First-principles data

At the DFT (r2SCAN) level, v_O^× in GaCr3O6 [I4_1/amd] shows an energy of a vacancy of the most electronegative element of 4.65 eV and a change of the net moment by a vacancy of 0.00 μB.
At the DFT (r2SCAN) level, v_Ge^× in HfGe [Fm-3m] shows an energy of a vacancy of the most electronegative element of 2.78 eV and a change of the net moment by a vacancy of 0.00 μB.